Simulation summary

- GaInSeTe (space group R3m): PBE+D3(BJ) lattice parameter along the a axis 4.043 Å, unit cell dimension c 24.77 Å, calculated density 5.557 g/cm^3, ⟨d_NN⟩ 2.635 Å, mean interlayer spacing ⟨d⟩ 8.255 Å
- In2Sn2Se5 (space group Cm): rSCAN DOS within ~0.4 eV of E_F 0.251 states/eV per atom
- Ba2SiGeO6 (space group P21): MACE-MPA-0 (machine-learned potential) Voigt–Reuss–Hill shear modulus 26.16 GPa, modulus of elasticity (Hill average) 67.04 GPa, maximum zone-centre vibrational frequency of the computational cell 955.8 cm-1, mixing energy relative to BaGeO3 and BaSiO3 in the P212121 structure 2.497 meV per atom, Poisson's ratio ν_H in the Hill approximation 0.281, polycrystalline longitudinal sound velocity 4.361 km s⁻¹
- Cs4Ag2SbBi (space group Amm2): PET-MAD-S 1.6 (machine-learned potential) E_form -0.47 eV atom⁻¹
- Na4SiGeS4O2 (space group Cm): PBE mean nearest-neighbor distance d_NN(O) 1.696 Å, mean nearest-neighbor distance d_NN(S) 2.140 Å
- ZnSiN2 (space group P3m1), C substituting for N (next to 1 Si), 1 in 18: PBEsol (remark: doubtful: the moment doesn't fit the electron count, so bands are partly filled on this k-mesh) total spin moment per cell 0.778 Bohr magnetons, largest on-site spin moment 0.166 Bohr magnetons
- HgZn2Te3 (space group P3m1), (11-20) surface, 6.6 Å film: PET-OMat-S+D3(BJ) (machine-learned potential) surface energy 0.37 J/m^2
- NbTa3Hf2C6 (space group Pm), neutral Hf vacancy defect (v_Hf) (site 2 of 2), pure-element reservoirs, 24-atom supercell: r2SCAN+SOC (remark: doubtful: it includes the strain energy of another functional's geometry) energy of formation 6.20 eV
- Cu5Pt (10-10) (space group P-3m1), 4.5 Å thick: PBEsol ⟨d_NN⟩ 2.441 Å, separation of the film's two opposite outermost atomic planes 3.382 Å, shortest interatomic distance 2.391 Å
- Al3Ir (11-20) (space group R-3m), 4.3 Å thick: r2SCAN ⟨d_NN⟩ 2.581 Å, separation of the film's two opposite outermost atomic planes 2.926 Å, shortest interatomic distance 2.471 Å
- LaMn2Si2 (space group I4/mmm), (101) surface, 3.7 Å film: r2SCAN magnetic moment 1.47 μB per atom
- Zn2CdMgS4 (11-20) (space group P3m1), 3.9 Å thick: revPBE electron affinity χ 3.06 eV
- Hf2GaSb3 (space group P-4m2), neutral Sb-on-Hf antisite, 24-atom cell: r2SCAN average nearest-neighbor outward relaxation at the defect site 0.110 Å, largest displacement magnitude among host-lattice atoms 0.236 Å
- Pt3SSe5 (space group P31m), 2D sheet, thickness of 2 layers: PBE+D3(BJ) ⟨d_NN⟩ 2.470 Å, thickness between the outermost atoms 7.617 Å, mean interlayer spacing ⟨d⟩ 4.965 Å
- theta-alumina, neutral Al vacancy defect (v_Al) (6-fold site), 30-atom supercell: r2SCAN total spin moment per cell 3 Bohr magnetons, largest on-site spin moment 0.523 Bohr magnetons
- WZrC2 (space group P-6m2): PET-OMat-S (machine-learned potential) volume per atom 11.5 Å³/atom